Simulation summary

We ran LAK on r2SCAN geometries on a Ga atom (bonded to 4 O; 3.27 Å from the defect) at an O vacancy (charge 0; the missing O was bonded to 1 Ga and 2 Zn; nearest metals Zn at 1.6 Å, Ga at 1.7 Å, Zn at 1.8 Å, Zn at 2.7 Å and Zn at 3.3 Å) in a-InGaZnO₄ (remark: such values missed their lab check; a learned potential made the glass) and found that its ⁷¹Ga quadrupole coupling constant (C_Q) is -23.1 MHz.